{"compound": "Y6Mg23S", "space_group": "Fm-3m", "method": "r2SCAN", "Y 4d partial density of states at the Fermi level per eV per Y atom": 1.41, "S 3p partial density of states at the Fermi level per eV per S atom": 0.055}
{"compound": "C6H16N2O10Te2V2", "space_group": "P-1", "method": "r2SCAN+rVV10", "G-modulus [GPa]": 16.0, "Young's modulus [GPa]": 40.6, "Poisson ratio": 0.27, "density [g cm⁻³]": 2.82, "hydrostatic bulk modulus [GPa]": 26.2, "universal elastic anisotropy (AU)": 2.8}
{"compound": "Ba2Au4InAl3", "space_group": "P-4m2", "method": "r2SCAN", "E_form [eV per atom]": -0.64}
{"compound": "CaFe2Al3", "space_group": "Cmcm", "method": "r2SCAN", "mean Bader effective charge QB of Ca [e]": 1.36, "mean Bader effective charge QB of Fe [e]": -1.74, "mean Bader effective charge QB of Al [e]": 0.71}